Computed values

monoclinic vanadium tin sulfide (VSn2S6) in C2/m, no. 12 by PBE+D3(BJ) => heat of formation -0.61 eV per atom